Calculated properties

Q: What does optB88-vdW//r²SCAN+rVV10 give for the reaction HfCl4 → HfCl3* + Cl* at a full inhibitor layer of 1,2-ethanedithiol (bound by ethanedithiol → C2H5S2* + ½ H2; 6.1 per nm²), less one molecule per cell, on bare copper(111) (lateral cell area: 1.48 nm²) (remark: not checked against measurements; a surface atom is drawn up, over an unknown barrier; an unconfirmed saddle; the reference layer relaxed to a lower form)?
A: The transition-state energy (relative to the separated reactants) is 0.54 eV, the activation barrier (from the adsorbed state) is 1.81 eV and the shift of the transition-state energy by the inhibitor (inhibited less uninhibited surface, each at its best site) is 1.24 eV.

Task: estimate the rev-vdW-DF2//r²SCAN+rVV10 result for the reaction Hf(MeCp)2Me2 → Hf(MeCp)Me2* + MeCp* (Hf(MeCp)2Me2 = dimethylbis(methylcyclopentadienyl)hafnium) at a full inhibitor layer of aniline (bound by aniline → C6H6N* + ½ H2; 2.7 per nm²) on bare W(110) (1.48 nm² cell) (remark: not checked against measurements; from a constrained structure, not a true saddle; the inhibitors move aside, over an unknown barrier).
Answer: transition-state energy (relative to the separated reactants) 5.24 eV and activation barrier (from the adsorbed state) 5.99 eV

Task: estimate the rev-vdW-DF2//r²SCAN+rVV10 result for the reaction [C6H6N]* + Ru(EtCp)2 → EtCp* + [C6H6N]Ru(EtCp) (Ru(EtCp)2 = bis(ethylcyclopentadienyl)ruthenium) at a full inhibitor layer of aniline (bound by aniline + OH* → C6H6N* + H2O; 4.6 per nm²), less one molecule per cell, on hydroxylated m-HfO2(-111) (2.3 terminal OH/nm², 2.3 bridging OH/nm²) (lateral cell area: 1.31 nm²) (remark: not checked against measurements; from a constrained structure, not a true saddle).
Answer: transition-state energy (relative to the separated reactants) 5.89 eV and activation barrier (from the adsorbed state) 6.60 eV